* orthorhombic V₆BaO₁₁ (Cmcm): r2SCAN+U bulk modulus 188 GPa
* tetragonal Ir₂RhScB (P4/mmm): r²SCAN bulk modulus 242 GPa
* HoIrSn (P-62m): r²SCAN bulk modulus 133 GPa
* orthorhombic WNb (Cmmm): r²SCAN bulk modulus 244 GPa